First-principles data

Task: estimate the PET-OMat-S (machine-learned potential) result for LaNiSb [F-43m].
Answer: longitudinal speed of sound in a polycrystal 4.271 km/s, transverse speed of sound in a polycrystal 2.294 km/s and elastic Debye temperature 263.8 K

Q: What does DD-RSH-CAM give for Ca5B3O9F [Cm]?
A: The calculated band gap is 8.45 eV.